Crystal, Symmetry, System, Functional, Remark, Result
a-InZnO (In:Zn = 1:1), -, "O atom (bonded to 3 In and 1 Zn; to 4 In without the defect; 2.44 Å from the defect) at an O vacancy holding two H (charge 0; as two H on metals; the missing O was bonded to 4 In; nearest metals In at 2.1 Å, In at 2.1 Å, In at 2.3 Å, In at 2.5 Å and In at 3.5 Å)", r2SCAN, such values missed their lab check; a learned potential made the glass; includes a lasting rearrangement of the glass, ¹⁷O quadrupole coupling constant (C_Q) 2.59 MHz; asymmetry parameter η of the electric field gradient tensor 0.84
Sn3NiSr, No. 107, r2SCAN lattice parameters and atomic positions, PBEsol + Boltzmann transport with a constant mean free path, the same calculation in r2SCAN missed its lab check, "Hall carrier density at 295 K from the absolute value of the average Hall coefficient 9.21 ×10²² cm⁻³; μ_Hall/ℓ (T = 295 K, MFP ℓ in nm) 0.356 cm² V⁻¹ s⁻¹"
fluorite-type PtSn2, Fm-3m, r2SCAN structure, LAK, -, v_F (Fermi-surface average) 10.6 ×10⁵ m/s
ordered Hf0.5Zr0.5O2, No. 7, "hafnium–oxygen divacancy (V(Hf)–V(O)), polar orthorhombic phase, Hf and Zr in alternate (001) planes, charge -2, on the O site with 2 Hf at 2.04 to 2.13 Å and 1 Zr at 2.17 Å, atom: Zr with 6 O at 2.00 to 2.19 Å, 2.3 Å from the defect", HSE06 ΔSCF on r2SCAN geometries, "such values missed their lab check, which had only other elements", Zr 3d core-level shift (CLS) referenced to the ideal bulk crystal -0.12 eV
Al(C2H5)2F* dissociation into Al(C2H5)F* and C2H5* on the Al/Ir-terminated IrAl(110) surface, -, -, RPBE//rev-vdW-DF2, this method puts whole depositions too far uphill, ΔE_r (each adsorbed species calculated separately) -0.43 eV
fcc Ir [111]-tilt asymmetric GB (0 1 -1)/(-5 8 -3) (38.2°), -, -, r2SCAN, -, largest interstitial void radius (void center to nearest nucleus) 2.21 Å
a shorted capacitor of wurtzite AlN (0001) between C-ended TaC(111) electrodes, -, "8 cation planes thick, rock-salt TaC strained to fit the film, abrupt single-domain model", LDA on r2SCAN+rVV10 geometries, not checked against measurements, out-of-plane E-field in the film (negative if depolarizing) 8.9 MV/cm
normal Si-Si bond near the interface between SiO2 and Si0.75Ge0.25(001) strained to the Si lattice constant, -, "1.6 Å into the Si0.75Ge0.25 from interface 1, total charge 0, reaction: among the atoms of Si-Si + H2O, a step that breaks Si-Si and O-H and forms Si-O, Si-H and Si-O", r2SCAN+rVV10, one path at one site in one model; a more direct path may be much lower; not checked against measurements, apparent reaction barrier measured from the isolated neutral site and gaseous H2O 1.80 eV
F in place of one Al atom 1.1 Å below the Al-terminated Al3Ti(110) surface, -, F relaxes off the site, rev-vdW-DF2, -, h_F above the clean-surface top atomic plane 0.27 Å; displacement Δr of F from its nominal lattice site 1.90 Å; shortest F–Al distance 1.85 Å; shortest F–Ti distance 2.07 Å; F Bader charge -0.91 e; max. host atom displacement 0.27 Å
a vacancy of Ta in amorphous Ta75Si25, -, mean over sites, r2SCAN, not checked against measurements; a learned potential made the glass; sites were chosen for an easy hop of the host's atom, E_vac^f (reference: elemental bulk Ta) 2.81 eV
bare (100) face of TiN, -, "surface Ti atom (bonded to 5 N, and to F of the adsorbate; level with the adsorbate-free surface's top heavy atom; Ti-N 2.08 to 2.18 Å, Ti-adsorbate F 2.07 Å; one of 2 alike) beside intact adsorbed WF6, areal coverage of 0.86 per square nanometer", r2SCAN on r2SCAN+rVV10 geometries, -, "net Bader charge of the titanium atom in the ground state 1.84 e; QTAIM charge of Ti in the presence of the core hole, including the hole's charge 1.48 e"
gaseous Al(O2CH)2, -, name: bis(formato)aluminium, ωB97X-D3(BJ), -, vibrational zero-point energy 1.340 eV